{"formula": "C on Si's site near the interface of nitrided SiO2 on the polar faces of 4H-SiC", "case": "d = 1.9 Å into a-SiO2 from interface #2, 4H-SiC(000-1) (C face)/SiO2 (nitrided), site CN = 4 (to O)", "xc": "hybrid DFT (HSE06)", "remark": "one site in one model; shallow levels aren't counted; includes a wider rearrangement of the stack; its rebonding leaves an atom further out short of a bond; involves a charge that breaks a bond of the interface's own", "equilibrium charge state for EF = E_VBM of 4H-SiC [e]": 2, "equilibrium defect charge with EF aligned to the bottom of the conduction band of 4H-SiC [e]": -2}